Simulation summary

| Formula | Space group | Case | experimental value | Theory | Remark | Result |
|---|---|---|---|---|---|---|
| tetragonal ZrTaSi | P4/nmm | - | - | HSE06 | - | density of states within about 0.2 eV of the Fermi level 0.340 states/eV per atom |
| MgCdPt2In2 | P-4m2 | +2% biaxial strain in the (001) plane, other dimensions held | - | rMS-RPBEl | - | density of states within about 0.2 eV of the Fermi level 0.422 states/eV per atom |
| tetragonal Ru5Ni | P4/mmm | constrained to the Fe5Ni lattice | - | LDA | - | density of states within about 0.2 eV of the Fermi level 0.991 states/eV per atom |
| rhombohedral Mg3Cu3In | R-3m | - | - | r2SCAN | doubtful | density of states within about 0.2 eV of the Fermi level 0.307 states/eV per atom |
| tetragonal WFe2Ni | P4/mmm | - | - | AM05 | - | density of states within about 0.2 eV of the Fermi level 0.710 states/eV per atom; mean Fermi velocity 2.827 10⁵ m/s; spin polarisation near the Fermi level -56.53 %; largest spin moment on one atom 1.135 μB |
| orthorhombic IrAg3 | Cmmm | - | - | PBEsol+SOC | - | density of states within about 0.2 eV of the Fermi level 0.643 states/eV per atom; mean Fermi velocity 3.769 10⁵ m/s |
| D1a WNi4 | - | uniaxial [100] strain of -1% | - | r2SCAN | - | density of states within about 0.2 eV of the Fermi level 0.880 states/eV per atom; energy relative to the unstrained cell 0.701 meV/atom; uniaxial stress, positive in tension -1.881 GPa |
| tetragonal ScTiIrGa | P4mm | - | - | OFR2 | - | density of states within about 0.2 eV of the Fermi level 0.880 states/eV per atom; mean Fermi velocity 2.351 10⁵ m/s |
| hexagonal Zr3Pt2RhZn3 | P-62m | - | - | WC | - | density of states within about 0.2 eV of the Fermi level 0.698 states/eV per atom |
| tetragonal CaRu2Sb2 | I4/mmm | constrained to the LaRu2Sb2 lattice | - | r2SCAN | - | density of states within about 0.2 eV of the Fermi level 0.326 states/eV per atom; Drude plasma energy (mean over directions) 3.579 eV; Drude plasma energy (in the basal plane) 3.179 eV; Drude plasma energy (along c) 4.269 eV; resistivity times mean free path, ρλ (mean over directions) 22.69 10⁻¹⁶ Ω m²; resistivity times mean free path, ρλ (in the basal plane) 27.33 10⁻¹⁶ Ω m² |
| tetragonal CeFeGe3 | I4mm | uniaxial [001] strain of -1% | - | HSE06 | - | density of states within about 0.2 eV of the Fermi level 0.342 states/eV per atom; energy relative to the unstrained cell 0.849 meV/atom; uniaxial stress, positive in tension -1.623 GPa |
| orthorhombic Ca2Co2BSi | Immm | (100) plane strained biaxially by -2% | - | r2SCAN | - | density of states within about 0.2 eV of the Fermi level 0.457 states/eV per atom; mean in-plane stress, positive in tension -3.163 GPa |
| trigonal TaWMo4 | P-3m1 | - | - | GAM | - | density of states within about 0.2 eV of the Fermi level 0.416 states/eV per atom |
| ScZrW4 | F-43m | -1.5% biaxial strain in the (111) plane | - | r²SCAN+SOC | - | density of states within about 0.2 eV of the Fermi level 0.602 states/eV per atom; energy relative to the unstrained cell 9.699 meV/atom; mean in-plane stress, positive in tension -5.705 GPa |
| antiperovskite Mn3CuN | - | - | Mn3CuN (tetragonal, P4/mmm): ordered moment 1.12 μB (for Mn, Mn III site, approximate) | r2SCAN | not the ground state | density of states within about 0.2 eV of the Fermi level 0.279 states/eV per atom; spin polarisation near the Fermi level -7.42 %; largest spin moment on one atom 3.352 μB |
| ZrTi2VGe2 | P4mm | - | - | HISS | - | density of states within about 0.2 eV of the Fermi level 0.591 states/eV per atom |
| PdIn2 | I4/mcm | - | - | WC | doubtful | density of states within about 0.2 eV of the Fermi level 0.368 states/eV per atom |
| tetragonal Zr2TiSn | P4/mmm | - | - | HSE12s | - | density of states within about 0.2 eV of the Fermi level 0.792 states/eV per atom; mean Fermi velocity 3.021 10⁵ m/s |
| monoclinic Ag2CuSiSSe3 | Cm | - | - | r²SCAN+SOC | - | density of states within about 0.2 eV of the Fermi level 0.656 states/eV per atom |
| trigonal Sn2Si3C4Ge | P3m1 | uniaxial [11-20] strain of +1% | - | OFR2 | - | density of states within about 0.2 eV of the Fermi level 0.095 states/eV per atom |
| hexagonal FeGa2Al6 | P-62m | - | - | r²SCAN+rVV10 | - | density of states within about 0.2 eV of the Fermi level 0.257 states/eV per atom; spin polarisation near the Fermi level 11.29 %; largest spin moment on one atom 0.719 μB |
| hexagonal Ta3Ti3Ge2Si | P-62m | constrained to the Zr3Ti3Ge2Si lattice | - | LDA | - | density of states within about 0.2 eV of the Fermi level 0.901 states/eV per atom |
| tetragonal Rh3Pt | I4/mmm | - | - | r2SCAN | - | density of states within about 0.2 eV of the Fermi level 1.431 states/eV per atom; mean Fermi velocity 4.196 10⁵ m/s; Drude plasma energy (mean over directions) 8.917 eV; Drude plasma energy (in the basal plane) 9.083 eV; Drude plasma energy (along c) 8.577 eV; resistivity times mean free path, ρλ (mean over directions) 3.658 10⁻¹⁶ Ω m² |
| CdNbPd2 | P4/mmm | - | - | r²SCAN+rVV10 | - | density of states within about 0.2 eV of the Fermi level 0.466 states/eV per atom; mean Fermi velocity 5.578 10⁵ m/s |
| orthorhombic Sr2GaSi | Amm2 | - | - | LDA | - | density of states within about 0.2 eV of the Fermi level 0.473 states/eV per atom; mean Fermi velocity 2.899 10⁵ m/s |
| orthorhombic TiTaPdAl3 | Amm2 | - | - | r2SCAN | - | density of states within about 0.2 eV of the Fermi level 0.418 states/eV per atom; Drude plasma energy (mean over directions) 3.553 eV; resistivity times mean free path, ρλ (mean over directions) 18.30 10⁻¹⁶ Ω m² |
| rhombohedral Zn3Al | R-3m | - | - | PBEsol | doubtful | density of states within about 0.2 eV of the Fermi level 0.262 states/eV per atom; mean Fermi velocity 11.68 10⁵ m/s |
| Ca2CuNiGe2 | P-4m2 | - | - | MS-B86bl | - | density of states within about 0.2 eV of the Fermi level 0.550 states/eV per atom |
| tetragonal LaNiO2 | P4/mmm | (001) plane strained biaxially by -0.8% | - | HSEsol | - | density of states within about 0.2 eV of the Fermi level 0.078 states/eV per atom; spin polarisation near the Fermi level 67.71 %; largest spin moment on one atom 0.958 μB |
| TaIr | P4/mmm | +1% uniaxial strain along [100] | - | r2SCAN | - | density of states within about 0.2 eV of the Fermi level 0.709 states/eV per atom; mean Fermi velocity 6.501 10⁵ m/s; energy relative to the unstrained cell 1.871 meV/atom; uniaxial stress, positive in tension 3.690 GPa |
| monoclinic HfZr2S2Se2Te2 | Cm | (001) plane strained biaxially by -1.2% | - | r²SCAN+D3(BJ) | - | density of states within about 0.2 eV of the Fermi level 0.126 states/eV per atom; energy relative to the unstrained cell 1.820 meV/atom; mean in-plane stress, positive in tension -0.871 GPa |
| anti-CdI2-type Ti2O | - | uniaxial [1-100] strain of +2% | - | OFR2 | - | density of states within about 0.2 eV of the Fermi level 0.341 states/eV per atom; mean Fermi velocity 3.970 10⁵ m/s; energy relative to the unstrained cell 4.466 meV/atom; uniaxial stress, positive in tension 5.594 GPa |